With r2SCAN, we obtain for La3VAs5 in P63/mcm a net magnetization of 0.15 Bohr magnetons per atom.
With r2SCAN, we obtain for TaWOs in I4mm a net magnetization of 0.00 Bohr magnetons per atom.
Calculations on Au4In3Sn3 in P-6m2 with r2SCAN yield a net magnetization of 0.00 Bohr magnetons per atom.
Calculations on Li2CrF6 in P42/mnm with r2SCAN+U (remark: the magnetic order is undecided) yield a net magnetization of 0.22 Bohr magnetons per atom.
With PBE, we obtain for LaTa2O6 in P4/mmm a net magnetization of 0.00 Bohr magnetons per atom.
Calculations on Gd2Al in Pnma with r2SCAN yield a net magnetization of 5.09 Bohr magnetons per atom.
Calculations on MnF3 in R-3c with r2SCAN yield a net magnetization of 1.00 Bohr magnetons per atom.
With r2SCAN, we obtain for zircon-type DyVO4 (remark: 4f moments left out) a net magnetization of 0.00 Bohr magnetons per atom.
With r2SCAN, we obtain for MnFe3Al2 in C2/m a net magnetization of 1.69 Bohr magnetons per atom.
Calculations on Na3GdCl6 in R-3 with r2SCAN (remark: the magnetic order is undecided) yield a net magnetization of 0.70 Bohr magnetons per atom.
Calculations on Na2VBr2Cl2 in Cmmm with r2SCAN+U yield a net magnetization of 0.00 Bohr magnetons per atom.
With r2SCAN, we obtain for ZnGeN2 in I-42d a net magnetization of 0.00 Bohr magnetons per atom.